Simulation summary

P incorporated on the O sublattice (P_O) in alpha-gallium oxide (R-3c, No. 167) ([defect] = 1×10²⁰ cm⁻³, q = -1, ignoring scattering from mobile carriers) was studied in PBEsol (partly with r2SCAN force constants) + T-matrix and Boltzmann transport (remark: the same calculation in r2SCAN missed its lab check on dopants that give free carriers; the defect's scattering is probably a little low), where its mean defect scattering rate of 1.5 THz phonons equals 6.1 ns⁻¹, its mean defect scattering rate of 2 THz phonons equals 30 ns⁻¹, its mean defect scattering rate of 3 THz phonons equals 170 ns⁻¹, its mean defect scattering rate of 4 THz phonons equals 120 ns⁻¹, its mean defect scattering rate of 6 THz phonons equals 120 ns⁻¹ and its mean defect scattering rate of 8 THz phonons equals 160 ns⁻¹.
Within r2SCAN + T-matrix and Boltzmann transport, Sn incorporated on the Si sublattice (Sn_Si) in 4H-silicon carbide (P63mc, No. 186) (4H polytype, Si(h) site, q = 0, defect concentration 1×10²⁰ cm⁻³) (remark: this method missed its lab check) is found to have a mean defect scattering rate of 2 THz phonons of 1.1 ns⁻¹, a mean defect scattering rate of 3 THz phonons of 11 ns⁻¹, a mean defect scattering rate of 4 THz phonons of 140 ns⁻¹, a mean defect scattering rate of 6 THz phonons of 180 ns⁻¹, a mean defect scattering rate of 8 THz phonons of 70 ns⁻¹ and a mean defect scattering rate of 12 THz phonons of 67 ns⁻¹.
A W interstitial (W_i) in diamond (carbon) (neutral, defect concentration 1 × 10²⁰ cm⁻³) was studied in PBEsol (partly with r2SCAN force constants) + T-matrix and Boltzmann transport (remark: the same calculation in r2SCAN missed its lab check; from a small supercell, whose images affect the defect strongly), where its mean defect scattering rate of 4 THz phonons equals 62 ns⁻¹, its mean defect scattering rate of 6 THz phonons equals 780 ns⁻¹, its mean defect scattering rate of 8 THz phonons equals 110 ns⁻¹, its mean defect scattering rate of 12 THz phonons equals 82 ns⁻¹, its mean defect scattering rate of 16 THz phonons equals 180 ns⁻¹ and its mean defect scattering rate of 24 THz phonons equals 170 ns⁻¹.
Within r2SCAN + T-matrix and Boltzmann transport, a H interstitial (H_i) in zinc blende Ge0.5Si0.5 (modeled as ordered, q = +1 defects at 1E20/cm³, no phonon scattering by electrons or holes) (remark: this method missed its lab check on dopants that give free carriers; the real, disordered material conducts heat much less well; rough, as an atom is too loosely held to be harmonic) is found to have a mean defect scattering rate of 0.5 THz phonons of 0.0019 ns⁻¹, a mean defect scattering rate of 1 THz phonons of 0.032 ns⁻¹, a mean defect scattering rate of 1.5 THz phonons of 0.23 ns⁻¹, a mean defect scattering rate of 2 THz phonons of 4.0 ns⁻¹, a mean defect scattering rate of 3 THz phonons of 45 ns⁻¹ and a mean defect scattering rate of 4 THz phonons of 16 ns⁻¹.